Simulation summary

Crystal, Space group, System, Theory, Remark, Result
tetragonal Ca2Pd3(100), P4/mbm, 3.5 Å film, r²SCAN, doubtful, work function 3.0 eV
triclinic K3RbAl4As4O2, P1, -, GGA-PBEsol, -, energy of formation -1.1 eV/atom
ScNiCu, I4mm, "(110) surface, 11.3 Å film", DFT-LDA, doubtful: it includes the strain energy of another functional's geometry, surface energy 1.5 J/m2
rhombohedral CaCu4P2, R-3m, "silicon dopant on a phosphorus site, 1 in 8", r²SCAN+rVV10, -, density of states within about 0.4 eV of the Fermi level 0.212 states/eV per atom
cubic Rb3CrF6, Fm-3m, -, r²SCAN+rVV10, -, calculated band gap 3.8 eV
Ba2PtAl, R3m, "(11-20) surface, 8.9 Å film", DFT-LDA, -, density of states within about 0.2 eV of the Fermi level 0.850 states/eV per atom
La3Ru, Pnma, "Fe substituting for Ru, 1 in 8", AM05, doubtful: it includes the strain energy of another functional's geometry, substitution energy 1.1 eV
monoclinic BaYLiSe3, P2_1/m, -, mBEEF, -, energy of formation -2.0 eV/atom
tetragonal W3Mo5, P4mm, "lead dopant on a molybdenum site (site 2 of 4), 1 in 20", HSE12, -, density of states within about 0.4 eV of the Fermi level 0.330 states/eV per atom
trigonal TlHgInCl6, P312, "neutral chlorine interstitial, 27-atom cell", r²SCAN, -, net spin moment of the cell 1 μB; largest spin moment on one atom 0.528 μB
hexagonal MgYAu2, P6_3/mmc, "lead dopant on a magnesium site, 1 in 8", r²SCAN, -, lattice constant a 4.669 Å; lattice constant c 9.014 Å; mean distance from the doped site to its 6 nearest neighbours 2.942 Å; change in volume per atom 1.115 %
trigonal HfSnS4, P-3m1, "aluminum dopant on a tin site, 16.7% Al", HSE06+D3(BJ), -, calculated widest gap near the Fermi level 1.368 eV; calculated gap between filled and empty levels 0.000 eV
orthorhombic Ir8Cu2Al5Ga, Amm2, -, HSE, -, density of states within about 0.4 eV of the Fermi level 0.225 states/eV per atom; energy of mixing from Ir4CuGa3 and Ir4CuAl3 in the I4/mmm structure 3.059 meV/atom
monoclinic Ta3Nb2VC6, C2/m, -, PET-OMat-S (machine-learned potential), -, shear modulus (Hill average) 167.3 GPa; Young's modulus (Hill average) 422.1 GPa; Poisson's ratio (Hill average) 0.262; longitudinal speed of sound in a polycrystal 6.953 km/s; transverse speed of sound in a polycrystal 3.950 km/s; elastic Debye temperature 588.0 K
RhAu2Bi4, C2/m, "neutral Au-on-Rh antisite, 28-atom cell", HSE, -, density of states within about 0.4 eV of the Fermi level 0.396 states/eV per atom
monoclinic RuOsTe4, P2/m, -, GGA-PBEsol, -, energy of formation -0.2 eV/atom